YPdBC(1 0 0) in P4/nmm, 7.4 Å slab / DFT-PBEsol / work function φ 3.53 eV
MgLaNi2As2 in P-3m1, (10-10) surface, 10.7 Å film / EV93 / work function φ 3.99 eV
NpPd₂Ge₂(1 0 0) in I4/mmm, 8.2 Å slab / DFT-HSE06 / work function φ 3.98 eV
TaMn2Co3 in Cmmm, (010) surface, 12.3 Å film / DFT-PBEsol / work function φ 4.74 eV
Ba₅Ca(101̄0) in P6̄2m, 19.1 Å slab / DFT-HSE06 (remark: doubtful: the cells may differ in a second way, such as a distortion that only some of them made, so their differences needn't come from the stated change) / work function φ 2.30 eV
HfZrAuAg(1 1 0) in P4mm, 9.8 Å slab / DFT-r2SCAN / work function φ 4.27 eV
ordered PtGe₀.₅Sn₀.₅(1 0 0) in Pmmn, 4.0 Å slab / MS-B86bl / work function φ 4.62 eV
MnFe2PdNi2, (110) film, about 7 Å thick, with Pt for the outermost Mn / DFT-PBEsol / work function φ 4.92 eV
Zr₈N₂O(0 1 0) in C2/m, 11.5 Å slab / DFT (LDA) / work function φ 2.69 eV
CoNi in R-3m, (0001) surface, 8.0 Å film / DFT-PBEsol / work function φ 5.10 eV
Pt₄CuGa(1 0 0) in C2/m, 11.0 Å slab / optPBE-vdW / work function φ 5.76 eV
Ti2Ge in P4/nmm, (100) surface, 11.0 Å film / DFT-r2SCAN / work function φ 3.85 eV
Ta₅Sb₄(0 0 1) in I4/m, 3.5 Å slab / DFT-r2SCAN / work function φ 4.25 eV
NaBa₂RuO₆, (110) slab, around 12 angstroms thick, outermost oxygen swapped out for nitrogen / DFT-PBEsol / work function φ 4.88 eV
V5GaAl2 in I4/mmm, (100) surface, 9.1 Å film / WC / work function φ 4.50 eV
La₃Ni₄Si₂(0 1 0) in C2/m, 8.0 Å slab / DFT (LDA) / work function φ 3.68 eV
ScMo2Al4 in I4/mmm, (101) surface, 16.5 Å film / DFT-HSE06 / work function φ 4.55 eV
Mg₃Pd₄Al₂(101̄0) in P3̄m1, 11.3 Å slab / DFT-r2SCAN / work function φ 3.87 eV
Sc₄Rh₂CuZn(101̄0) in R3̄m, 3.9 Å slab / WC / work function φ 2.61 eV
Hf₂Ni₂Au(1 0 0) in P4/mbm, 3.5 Å slab / DFT-PBEsol / work function φ 4.03 eV
Ag₅Cu₄(101̄0) in P3̄m1, 9.6 Å slab / DFT-r2SCAN / work function φ 4.30 eV
Ba₂YS₃, (101̄0) slab, thickness: approx. 14 Å, indexing: ordered cell, substitution: Ca for outermost Ba / BLYP / work function φ 2.32 eV
NbNiB₂(0 0 1) in Pnma, 12.2 Å slab / DFT-PBEsol / work function φ 4.80 eV
NiSn3 in P63/m, (10-10) surface, 12.2 Å film / DFT (LDA) / work function φ 4.47 eV